Computed values

Within r2SCAN with HSE06 band edges, P on Si's site in KBaYSi2O7 in P21/c (site 4e at 0.33 0.73 0.38, in the growth that favours it most) is found to have a formation energy in the +1 charge state with the Fermi level at the valence band maximum of -3.37 eV and a formation energy in the -1 charge state with the Fermi level at the valence band maximum of 6.83 eV.

The (101) face of La<sub>8</sub>SnBi<sub>5</sub> in I-4 (outermost layer LaBi, subsurface 2 La) was studied in r2SCAN+rVV10, where its vacuum work function equals 3.06 eV.

The V<sub>Nb</sub><sup>×</sup> defect in NbAs (niobium arsenide) in I4<sub>1</sub>md (Nb-rich regime) was studied in r²SCAN, where its defect formation energy (no ionic relaxation) equals 3.85 eV and its change in total magnetic moment equals 0.0 μ_B.

Within r²SCAN, a dilute Ag impurity in full-Heusler Co<sub>2</sub>FeAl (remark: it replaces Co) is found to have a ΔH<sub>sol</sub> at saturation of 1.02 eV and a volume change of 10.8 Å³ per solute atom.

A disordered solid solution of Zn<sub>0.244</sub>Mg<sub>0.756</sub>Te in F-43m was studied in r2SCAN+rVV10, where its average nearest-neighbor distance d(Mg–Te) equals 2.78 Å and its average nearest-neighbor distance d(Zn–Te) equals 2.66 Å.

The Si<sub>Hf</sub>-Lu<sub>Hf</sub> associate in monoclinic hafnium oxide in P2<sub>1</sub>/c was studied in HSE, where its binding energy (E<sub>F</sub> = E<sub>v</sub> + E<sub>g</sub>/2, positive means attraction) equals 0.36 eV and its binding energy (neutral defects, positive means attraction) equals 0.85 eV.

The V<sub>Se</sub> defect in AgCdInSe<sub>3</sub> in Cm (site at 0.5 0 0.25, multiplicity 2, Wyckoff letter a) was studied in DD-RSH-CAM, where its (+2/0) charge transition level above the VBM equals 0.50 eV and its (+2/0) charge transition level below the CBM equals 0.60 eV.

The V<sub>B</sub> defect in r-boron monosulfide in R-3m was studied in r2SCAN+rVV10 with HSE06 band edges (remark: further charges may be stable), where its ZPL for capture of a valence-band hole (initial charge state -2) equals 2.57 eV, its structural relaxation energy after a defect of charge -2 captures a hole equals 0.40 eV, its ⟨ħω⟩ (h⁺ capture, initial q = -2) equals 40 meV, its classical activation energy for non-radiative capture of a hole by the defect with charge -2 equals 3.01 eV, its photoluminescence peak energy for radiative recombination of a valence-band hole with the defect in charge state -2 equals 2.18 eV and its full width at half maximum of the emission band at 300 K for hole capture at charge -2 equals 0.37 eV.